Q: What does r2SCAN+rVV10 give for a single W adatom on one layer of pseudomorphic Nb on Mo(110) (remark: the added element's arrangement is assumed)?
A: The distance to the closest Nb atom at the transition state for the easiest surface hop is 2.43 angstrom, the height above the topmost atom of the clean surface at the saddle point of the lowest-barrier hop is 1.88 angstrom, the atoms-in-molecules (AIM) charge at the saddle point of the minimum-barrier hop is -0.57 e and the abs(m_s) of the adatom from Hirshfeld partitioning, saddle point of the lowest-barrier hop is 0.00 μB.

Task: estimate the r2SCAN+rVV10 result for a single Ru adatom on Nb(100).
Answer: d_min(adatom–Nb) at the lowest-energy adsorption site 2.55 angstrom, elevation above the unadsorbed surface's outermost atom at the energetically lowest site 1.44 angstrom, Bader partial charge at the energetically preferred site -1.13 e and adatom local spin magnetic moment, magnitude, by Hirshfeld analysis at the energetically most favorable site 0.00 μB